DFT results

r2SCAN+U run on Na3MnGa3O8 (space group R-3m) finished: hole effective mass mh* in the (001) plane = 1.8 m_0